{"formula": "a-GaZnO (Ga:Zn = 1:1)", "case": "O atom (bonded to 1 Ga and 2 Zn; 3.68 Å from the defect) at an O vacancy holding one H (charge -1; as H on metal; the missing O was bonded to 1 Ga and 3 Zn; nearest metals Zn at 1.7 Å, Ga at 1.7 Å, Zn at 1.8 Å, Zn at 2.1 Å and Zn at 3.7 Å)", "xc": "r2SCAN", "remark": "not checked against measurements; a learned potential made the glass; it may ionize in a larger cell; metals trap two of the electrons; without the cell's charged background, about 0.2 eV higher per unit of positive charge; with the core hole its sign may differ", "initial-state O 1s core-level shift (CLS) from the mean O binding energy in the defect-free film [eV]": -0.53, "initial-state chemical shift of the O 1s XPS binding energy from the same atom's defect-free value [eV]": 0.00}
{"formula": "amorphous 1:3:2 indium-gallium-zinc oxide", "case": "O atom (bonded to 2 Ga and 1 Zn; 2.68 Å from the defect) at an O vacancy holding two H (charge +2; as one H on metal and a hydroxyl; the missing O was bonded to 2 Ga and 2 Zn; nearest metals Zn at 1.5 Å, Ga at 1.9 Å, Zn at 2.2 Å, Ga at 2.3 Å and Ga at 3.3 Å)", "xc": "r2SCAN", "remark": "not checked against measurements; a learned potential made the glass; without the cell's charged background, about 0.2 eV higher per unit of positive charge; with the core hole its sign may differ", "initial-state O 1s core-level shift (CLS) from the mean O binding energy in the defect-free film [eV]": -0.09, "initial-state chemical shift of the O 1s XPS binding energy from the same atom's defect-free value [eV]": -0.21}